Computed values

optB86b-vdW run on AsSe2 (C2) finished: net magnetization = 0.0 μ_B/atom
DFT (r2SCAN) run on ThZnSi2 (P-3m1) finished: net magnetization = 0.0 μ_B/atom